Calculated properties

Compound & System & Functional & Result \\
\hline
He–Pb pair (neutral atoms, isolated) & putative electronic ground state & scalar-relativistic r²SCAN & HOMO level at 0.8 Å separation -5.47 eV; HOMO level at 0.9 Å separation -5.17 eV; HOMO level at 1 Å separation -4.92 eV; HOMO level at 1.1 Å separation -4.73 eV; HOMO level at 1.2 Å separation -4.59 eV; HOMO level at 1.3 Å separation -4.47 eV \\
Ni–Mo pair (neutral atoms, isolated) & putative electronic ground state & scalar-relativistic r²SCAN & HOMO level at 2 Å separation -4.01 eV; HOMO level at 2.2 Å separation -3.79 eV \\
C–Te pair (neutral atoms, isolated) & putative electronic ground state & scalar-relativistic r²SCAN & HOMO level at 1 Å separation -2.91 eV; HOMO level at 1.1 Å separation -3.75 eV; HOMO level at 1.2 Å separation -4.42 eV; HOMO level at 1.3 Å separation -4.95 eV; HOMO level at 1.4 Å separation -5.39 eV; HOMO level at 1.5 Å separation -5.77 eV \\
H–He pair (neutral atoms, isolated) & putative electronic ground state & scalar-relativistic r²SCAN & HOMO level at 2 Å separation -7.82 eV; HOMO level at 2.2 Å separation -7.91 eV \\